First-principles data

## K2Li4AsSb in Pmm2, Sr(K) defect (site 2 of 2), substitution level 1/8
HSE06 results
remark: doubtful: the cells may be in different spin or electronic states, so their differences needn't come from the stated change
computed largest energy gap near the Fermi level: 0.962 eV
cell spin magnetic moment: 0.250 μB
largest local magnetic moment (spin contribution): 0.020 μB

## Cd3S2Te in P3m1, (11-20) slab, slab thickness = 10.7 Å
vdW-DF-cx results
E_vac − E_CBM: 4.2 eV

## Hf5Zr2C3N4 in Cm, S(N) defect (site 3 of 4), substitution level 1/12
r²SCAN results
electronic density of states near the Fermi level (within about 0.4 eV): 0.243 states/eV per atom

## Cs8AgAu3Bi4 in C2/m
PET-OMAD-S (machine-learned potential) results
bulk modulus K: 12 GPa

## Mn2Fe9Co in P-6m2
SevenNet-l3i5 (machine-learned potential) results
remark: not the ground state
bulk modulus K: 297 GPa

## TcP3 in Pnma
r²SCAN results
formation enthalpy: -0.5 eV/atom

## SrCuZn2Ga in Imm2, (1 0 0) slab, slab thickness = 8.5 Å
r²SCAN+D3(BJ)-ATM results
E_vac − E_F: 3.5 eV

## GaTaO4 in Pbcn, In substituting for Ga, 1 in 8
r²SCAN results
unit cell dimension a: 4.509 Å
unit cell dimension b: 11.68 Å
unit cell dimension c: 4.882 Å
average bond length at the dopant site (6 nearest neighbors): 2.113 Å
change in cell volume per atom: 1.587 %